DFT (r2SCAN) gives CaNiSn (P21/c) a magnetic moment of 0.0 μB per atom.
r2SCAN+U predicts that CuMg2V2O8 (P-1) has a magnetic moment of 0.0 μB per atom.
DFT (r2SCAN) predicts that Al3SnO6 (R-3) has a magnetic moment of 0.0 μB per atom.
DFT (r2SCAN) predicts that MgCu2Si (Fm-3m) has a magnetic moment of 0.0 μB per atom.
DFT (r2SCAN) predicts that CoNi2Sn4 (C2/m) has a magnetic moment of 0.0 μB per atom.
DFT (r2SCAN) predicts that Pr5As4S (I4/m) (remark: 4f moments left out) has a magnetic moment of 0.0 μB per atom.
r2SCAN+rVV10 predicts that Al2GeTe (I-42d) has a magnetic moment of 0.0 μB per atom.
DFT (r2SCAN) gives MgZrN2 (R-3m) a magnetic moment of 0.0 μB per atom.
DFT (r2SCAN) predicts that CaGe2O5 (Pbam) has a magnetic moment of 0.0 μB per atom.
hybrid DFT (HSE06) predicts that delafossite CuScO2 (R-3m) has a magnetic moment of 0.0 μB per atom.
r2SCAN+U gives Ca2Co3O8 (P-1) (remark: the magnetic order is undecided) a magnetic moment of 0.1 μB per atom.
r2SCAN+rVV10 gives Nd5Mg2 (C2/c) (remark: 4f moments left out) a magnetic moment of 0.0 μB per atom.